{"formula": "an O vacancy with added H near the interface of amorphous HfO2 on amorphous InGaZn4O7", "case": "1.8 Å into the amorphous HfO2 from interface 1", "xc": "r2SCAN", "remark": "one site in one model; the passivant doesn't stay bonded at the defect; this method missed its lab check", "O–H bond length in charge state +3 [angstrom]": 0.975, "harmonic ν(O-H) at charge state +3 [1/cm]": 3572, "anharmonic oxygen-hydrogen stretching wavenumber, charge +3 [1/cm]": 3374, "harmonic vibrational frequency of the O-D stretch, charge +3 [1/cm]": 2600, "anharmonic O–D stretching-mode wavenumber (q = +3) [1/cm]": 2495}
{"formula": "V_GaH_2 near the interface of amorphous SiO2 on amorphous InGaZnO4", "case": "2.6 Å deep in a-InGaZnO4, measured from interface 1", "xc": "r2SCAN", "remark": "one site in one model; this method missed its lab check", "O–H bond length in charge state +1 [angstrom]": 0.974, "harmonic ν(O-H) at charge state +1 [1/cm]": 3592, "anharmonic oxygen-hydrogen stretching wavenumber, charge +1 [1/cm]": 3382, "harmonic vibrational frequency of the O-D stretch, charge +1 [1/cm]": 2615, "anharmonic O–D stretching-mode wavenumber (q = +1) [1/cm]": 2504}